1. Mg$_3$BN$_3$ (magnesium boronitride) in P6$_3$/m, (0001) surface plane, d$_{slab}$ = 11.2 Å: hybrid DFT (HSE06) theoretical band gap E$_g$ 3.07 eV